Calculated properties

amorphous HfO2 surface with OH at an areal density of 6.7 nm⁻², surface Hf atom (bonded to 6 O, and to Cl of the adsorbate; 1.4 Å below the adsorbate-free surface's top heavy atom) beside intact adsorbed NbCl5, at a coverage of 0.84/nm² by HSE06 ΔSCF on r2SCAN+rVV10 geometries (remark: its lab check passed, but had no case like this; one small patch, and a learned potential made the glass; a bond of the surface opens; less sure for a transition metal in a compound) → Hf 4f7/2 chemical shift referenced to the substrate's own Hf 4f7/2 line 0.82 eV
bare zinc-blende ZnS(110), Hf atom (bonded to 4 Cl, and to 2 S and Zn of the surface) of intact adsorbed HfCl4, at a coverage of 0.82/nm² by r2SCAN ΔSCF on r2SCAN+rVV10 geometries (remark: not checked against measurements; less sure, as electrons probably drifted into a level that the hole pulls down; less sure for a transition metal in a compound) → hafnium 4f7/2 core-electron binding energy shift (ΔCEBE) from Hf bonded to 4 Cl in gaseous HfCl4 -1.47 eV, Hf 4f7/2 BE shift due to final-state effects, referenced to Hf with 4 bonded Cl neighbors in HfCl4 vapor -1.54 eV
clean (-111) face of ZrO2 in the monoclinic phase, Hf atom (bonded to 4 I, and to 2 O of the surface) of intact adsorbed HfI4, at a coverage of 0.75/nm² by PBEsol ΔSCF on r2SCAN+rVV10 geometries (remark: not checked against measurements; less sure for a transition metal in a compound) → hafnium 4f7/2 core-electron binding energy shift (ΔCEBE) from Hf bonded to 4 I in gaseous HfI4 -1.64 eV
MgO(111) after surface hydroxylation, with 13.1 OH/nm² in bridging positions, Hf atom (bonded to 4 N, and to O of the surface) of intact adsorbed Hf(NMe2)4, at a coverage of 1.09/nm² by HSE06 ΔSCF on r2SCAN+rVV10 geometries (remark: not checked against measurements; less sure for a transition metal in a compound) → XPS chemical shift of Hf 4f7/2 with respect to Hf bonded to 4 N in TDMAHf vapor -1.43 eV